| compound | space group | method | volume [Å³/atom] |
|---|---|---|---|
| Ag1 Ni1 Pd3 | #15 | EAM (force field) | 14.6 |